First-principles data

[DFT-r2SCAN] Cs2CeB2O6 (R-3m, no. 166): mean Cs Bader volume = 32.1 Å³, mean Ce Bader volume = 15.9 Å³, mean B Bader volume = 1.8 Å³, mean O Bader volume = 16.8 Å³